DFT-HSE06 gives Ti at an interstitial site (Ti_i) in CdI2-type hafnium disulfide (remark: a lower state may be missing; the guest may have taken a host atom's site; a further charge may be stable; this method missed its lab check) a maximum stable charge state of 4 e. dielectric-dependent range-separated hybrid r²SCAN gives molybdenum adatom on a single layer of MoSi2N4 in vacuum, with no substrate a highest stable charge state of 1 e and a lower limit of the stable charge-state range of 0.00 e. r²SCAN with HSE06 band edges predicts that Pb on Zn's site in MgZn7Se8 in F-43m (an ordered alloy, on the 4b site with 4 Se neighbours at a mean 2.47 Å) (remark: a further charge may be stable) has a maximum stable charge state of 2 e and a lower limit of the stable charge states of 0.00 e. r²SCAN+rVV10 with HSE06 band edges gives F at an interstitial site (F_i) in tetragonal ordered Ga0.5Al0.5Sb in P-4m2 (chemically ordered alloy) (remark: a charge may not be stable; a lower state may be missing; a further charge may be stable) a maximum stable charge state of 1 e and a lower limit of the stable charge states of -1 e. dielectric-dependent range-separated hybrid r²SCAN predicts that a single Ga-for-B substitution adjacent to adsorbed atomic hydrogen in a monolayer of hexagonal BN in vacuum has a highest stable charge state of 1 e and a lower limit of the stable charge-state range of -1 e. DFT-HSE06 gives an Ag-for-Al substitution (AgAl) in cubic ordered AlSb0.125As0.875 in F-43m (ordered alloy, 16e site, CN = 4 (As), mean bond 2.48 Å) a maximum stable charge state of 0.00 e and a lower limit of the stable charge states of -2 e. DD-RSH-CAM predicts that an I-for-As substitution (IAs) in tetragonal ordered AlSb0.5As0.5 in P-4m2 (chemically ordered alloy) (remark: a further charge may be stable) has a maximum stable charge state of 2 e and a lower limit of the stable charge states of 0.00 e. DD-RSH-CAM predicts that a B-for-O substitution (BO) in cubic scandium oxide has a maximum stable charge state of 5 e and a lower limit of the stable charge states of -3 e.